Osmium replacing gallium in beta-Ga2O3 (C2/m) (gallium site having 6 oxygen neighbours, mean distance 2.00 Å, excess of spin-up over spin-down worth 3 μB at charge +2 and 2 μB at charge +1) was studied in DD-r2SCAN (remark: such barriers missed their lab check, and real ones can be far lower), where its Marcus capture barrier (electron capture at charge +2) equals 1.19 eV. Gold at a substitutional site complexed with germanium at a substitutional site in Si-I (N↑ − N↓ equivalent to 2 μB at q = +1 and 3 μB at q = 0) was studied in DD-r2SCAN (remark: the spin is unsure; the carrier changes its orbital on the way; such barriers missed their lab check, and real ones can be far lower), where its Marcus capture barrier (electron capture at charge +1) equals 2.12 eV and its Marcus capture barrier (hole capture at charge 0) equals 0.05 eV. Within r²SCAN, boron replacing carbon complexed with a silicon vacancy in 4H-SiC (on a hexagonal Si lattice site and a quasi-cubic C lattice site, total spin moment 2 μB in the -1 charge state and 1 μB in the -2 charge state) (remark: the same atoms are lower as another defect; such barriers missed their lab check, and real ones can be far lower) is found to have a Marcus capture barrier (electron capture at charge -1) of 0.08 eV and a Marcus capture barrier (hole capture at charge -2) of 2.29 eV. A zinc antisite on the gallium site complexed with a gallium vacancy in InGaZnO4 (P2/m) (ordered cation arrangement, net magnetization 0 μB (q = -2), 1 μB (q = -3), local-minimum rather than ground-state structure for q = -2) was studied in DD-r2SCAN (remark: one charge is never the lowest (negative U); may be a broken-symmetry spin state; the pair isn't bound at some charges; the carrier changes its orbital on the way; such barriers missed their lab check, and real ones can be far lower), where its Marcus capture barrier (hole capture at charge -3) equals 0.20 eV. Within HISS, bismuth replacing lanthanum in hexagonal La2O3 (P-3m1) (N↑ − N↓ equivalent to 1 μB at q = -1 and 0 μB at q = -2) (remark: one charge is never the lowest (negative U); the same atoms are lower as another defect; the host also self-traps holes; such barriers missed their lab check, and real ones can be far lower) is found to have a Marcus capture barrier (hole capture at charge -2) of 1.81 eV. Vanadium replacing gallium in cubic GaP (N↑ − N↓ equivalent to 2 μB at q = 0 and 3 μB at q = -1) was studied in r²SCAN (remark: such barriers missed their lab check, and real ones can be far lower), where its Marcus capture barrier (electron capture at charge 0) equals 0.08 eV and its Marcus capture barrier (hole capture at charge -1) equals 2.42 eV. Within HSE06, zinc replacing hafnium in HfZrO4 (Pc) (N↑ − N↓ equivalent to 0 μB at q = 0 and 1 μB at q = -1) (remark: one charge is never the lowest (negative U); one vibration describes it poorly; the host also self-traps holes; from an extrapolated curve; such barriers missed their lab check, and real ones can be far lower) is found to have a Marcus capture barrier (hole capture at charge -1) of 0.23 eV. Be on C's site next to a vacancy of C in C (Fd-3m) (net spin 2 μB at charge -2 and 1 μB at charge -3) was studied in DD-r2SCAN (remark: an unsure charge correction; such barriers missed their lab check, and real ones can be far lower), where its Marcus capture barrier (electron capture at charge -2) equals 0.16 eV. Carbon replacing aluminum complexed with an oxygen vacancy in α-Al2O3 (R-3c) (N↑ − N↓ equivalent to 1 μB at q = 0 and 2 μB at q = -1) was studied in DD-r2SCAN (remark: it has rearranged away from the named sites; one charge is never the lowest (negative U); the same atoms are lower as another defect; other motions may carry the capture; one vibration describes it poorly; such barriers missed their lab check, and real ones can be far lower), where its Marcus capture barrier (hole capture at charge -1) equals 0.38 eV. Within HISS, osmium replacing gallium in zinc blende GaAs (F-43m) (N↑ − N↓ equivalent to 0 μB at q = +1 and 1 μB at q = 0) (remark: such barriers missed their lab check, and real ones can be far lower) is found to have a Marcus capture barrier (electron capture at charge +1) of 0.73 eV, a classical capture barrier from the configuration-coordinate curves (hole capture at charge 0) of 0.68 eV and a Marcus capture barrier (hole capture at charge 0) of 0.56 eV. Within HISS, silver replacing titanium in tetragonal SrTiO3 (I4/mcm) (N↑ − N↓ equivalent to 2 μB at q = -1 and 1 μB at q = -2) (remark: depends on the cell's size; may include a distortion of the host itself; such barriers missed their lab check, and real ones can be far lower) is found to have a Marcus capture barrier (electron capture at charge -1) of 0.26 eV, a classical capture barrier from the configuration-coordinate curves (hole capture at charge -2) of 0.14 eV and a Marcus capture barrier (hole capture at charge -2) of 0.10 eV. A nitrogen vacancy complexed with the hydrogen interstitial in β-Si3N4 (P63/m) (N site, CN = 3 (Si), d_avg = 1.73 Å, M = 1 μB (q = +1), 0 μB (q = 0), metastable at q = 0) was studied in DD-r2SCAN (remark: one charge is never the lowest (negative U); a lower electronic state was found; such barriers missed their lab check, and real ones can be far lower), where its Marcus capture barrier (electron capture at charge +1) equals 1.42 eV, its classical capture barrier from the configuration-coordinate curves (hole capture at charge 0) equals 0.25 eV and its Marcus capture barrier (hole capture at charge 0) equals 0.13 eV.